Calculated properties

We ran r2SCAN+SOC on a neutral Ga vacancy in Ba3In3Ga2 (P63/mmc) (32-atom cell) and found that its density of electronic states g(E) within roughly 0.4 eV on either side of the Fermi level is 0.486 states/eV per atom. We ran HSE06 on Al substituting for As in RuMgAs (Pnma, no. 62) (1 in 8) and found that its density of electronic states g(E) within roughly 0.4 eV on either side of the Fermi level is 0.352 states/eV per atom. When Co substituting for Rh in Cu2Rh (P-3m1, no. 164) (1 in 9) is calculated with LDA, the density of electronic states g(E) within roughly 0.4 eV on either side of the Fermi level is 0.796 states/eV per atom, the spin polarization around the Fermi energy is -10.51 %, the total spin magnetic moment of the cell is 1.991 μB and the largest local spin magnetic moment μ_spin is 1.420 μB. When MnRh3Ga2 (P2/m) is calculated with AM05, the density of electronic states g(E) within roughly 0.4 eV on either side of the Fermi level is 0.374 states/eV per atom, the spin polarization around the Fermi energy is 33.95 % and the largest local spin magnetic moment μ_spin is 3.605 μB. When In2Au2Ni3 (R-3m, no. 166) is calculated with LDA, the density of electronic states g(E) within roughly 0.4 eV on either side of the Fermi level is 0.594 states/eV per atom. We ran r2SCAN+rVV10 on Sb substituting for Cr in CrTa2 (I4/mmm, no. 139) (1 in 9) and found that its density of electronic states g(E) within roughly 0.4 eV on either side of the Fermi level is 0.827 states/eV per atom. We ran r²SCAN on Ag6YMg5 (P2/m, no. 10) and found that its density of electronic states g(E) within roughly 0.4 eV on either side of the Fermi level is 0.326 states/eV per atom. When a neutral Ni vacancy defect (site 4 of 5) in Ni8PdFeMn2 (Amm2, no. 38) (24-atom cell) is calculated with HSE12 (remark: doubtful: the cells may be in different spin or electronic states, so their differences needn't come from the stated change), the density of electronic states g(E) within roughly 0.4 eV on either side of the Fermi level is 0.209 states/eV per atom, the spin polarization around the Fermi energy is -13.14 %, the total spin magnetic moment of the cell is 36.38 μB and the largest local spin magnetic moment μ_spin is 4.129 μB.